Calculated properties

compound	symmetry	system	theory	remark	result
KAsF6	R-3	(10-11) surface, ending in half a plane of K over F, from the bulk band edges	r2SCAN meta-GGA	-	electron affinity χ 1.68 eV
rhombohedral Nb2O3F3	R-3m	(10-11)-oriented surface, terminated by a half-occupied layer of OF2 over Nb	r2SCAN meta-GGA	-	Δz of surface O (positive away from the slab center) -0.18 Å
SnPO3F	P21/c	interstitial Sn, in the growth that favours it most	r2SCAN+rVV10 with HSE06 band edges	-	defect formation energy at the valence band maximum (q = -2) 9.12 eV
tetragonal AgAl3As2Se2	P-4m2	Al-site vacancy, 2f site at (0.5, 0.5, 0.26), at the chemical potential limit giving the lowest defect formation energy	r2SCAN with HSE06 band edges	-	formation energy for EF in the middle of the band gap 2.49 eV
tetragonal NiRhP	P4/nmm	(100)-oriented surface, terminated by NiRhP over NiRhP	r2SCAN meta-GGA	-	Δz of surface Ni (positive away from the slab center) 0.01 Å; Δz of surface Rh (positive away from the slab center) -0.23 Å; Δz of surface P (positive away from the slab center) -0.07 Å
orthorhombic Zr3Se	Pnma	isolated Te solute atom	r2SCAN meta-GGA	it replaces Se; with a chemical potential of -3.17 eV for the replaced atom	solution energy relative to the elemental solute -2.04 eV
hexagonal Ti3IrPtIn3	P-6	(10-10)-oriented surface, terminated by a half-occupied layer of TiIn over In and Pt	r2SCAN meta-GGA	-	work function 4.16 eV
cubic double perovskite barium magnesium tungstate	-	antisite Mg on the Ba sublattice	r2SCAN with HSE06 band edges	-	(+/0) charge transition level above the VBM 0.66 eV; (+/0) charge transition level below the CBM 3.66 eV